First-principles data

We ran PBEsol on KNaRu2O6 (#15) (remark: not the ground state) and found that its largest spin moment on one atom is 0.452 μB. When the neutral V_H defect in LiH2AsOF6 (#74) (44-atom host supercell) is calculated with r2SCAN+rVV10 (remark: doubtful: differences from other cells or methods may come from unequal k-meshes, smearings or other settings), the largest spin moment on one atom is 0.420 μB. When the La_Sr defect (site 2 of 2) in Sr8AuAs5 (#82) (1/16 substitution) is calculated with PBEsol (remark: doubtful: the result may have an error that comes from the set-up or the analysis), the largest spin moment on one atom is 0.086 μB. When the neutral Al_P defect (site 1 of 3) in Ga6Al2P3As5 (#6) (32-atom host supercell) is calculated with WC, the largest spin moment on one atom is 0.007 μB. We ran PBEsol on the (11-20) surface of GdZnPO (R-3m) (9.7 Å film) and found that its largest spin moment on one atom is 6.834 μB. When a neutral As interstitial in Ga6NP2As3 (C2) (36-atom cell) is calculated with Hartree-Fock, the largest spin moment on one atom is 0.187 μB. We ran OFR2 on AgCrTiS4 (#10) and found that its largest spin moment on one atom is 2.825 μB. When the Mn_Ta defect in trirutile NiTa2O6 (1/8 substitution) is calculated with PBEsol, the largest spin moment on one atom is 2.469 μB. We ran LDA+U on Li2MnBr5 (#8) and found that its largest spin moment on one atom is 4.039 μB. We ran r²SCAN on YCuF6 (#148) and found that its largest spin moment on one atom is 1.266 μB. We ran r²SCAN on the (11-20) surface of Rb2RhF6 (P-3m1) (8.8 Å film) and found that its largest spin moment on one atom is 0.677 μB. When the neutral O_i defect in MgMnAu14 (#123) (32-atom host supercell) is calculated with HSE06 (remark: doubtful: the result may have an error that comes from the set-up or the analysis), the largest spin moment on one atom is 4.528 μB. We ran PBEsol on Ba3MnSn2O9 (#164) and found that its largest spin moment on one atom is 2.508 μB. We ran r2SCAN+rVV10 on ZrVO4 (#12) and found that its largest spin moment on one atom is 0.782 μB. When CsKNaUCl6 (F-43m) is calculated with OFR2, the largest spin moment on one atom is 2.856 μB. When VTaO4 (#12) is calculated with r2SCAN+D3(BJ)-ATM, the largest spin moment on one atom is 1.577 μB.